crystal & symmetry & system & theory & atomic volume [Å3/atom] \\
\hline
AgNCO & Cm & - & rVV10 & 14.7 \\
Fe₂Ga₂O₅ & P3̄m1 & - & BEEF-vdW & 11.8 \\
MnGa₂Al₆ & P6̄2m & -1% uniaxial strain along [0001] & HSE06 hybrid DFT & 15.4 \\
Zn₄HgSeTe₄ & I4mm & - & DFT (PBEsol) & 24.4 \\
BaHgZn₂ & R3m & - & r2SCAN+SOC & 26.4 \\
SiSe₃ & P2₁/m & - & vdW-DF2 & 28.3 \\
SrCaMg₄O₆ & C2/m & +1% biaxial strain in the (001) plane & rigid-ion Morse (force field) & 12.1 \\
Ti₅V & Amm2 & - & r2SCAN meta-GGA & 16.6 \\
Rb3TaTe4 & I-43m & - & MS1 & 45.3 \\
Ti₂Re₂S₃Te₅ & P3m1 & - & rVV10 & 24.1 \\
LiNbPtZn & F4̄3m & - & DFT-LDA & 13.9 \\
WMoRuNi & Pmm2 & +0.8% uniaxial strain along [010] & AM05 & 13.7 \\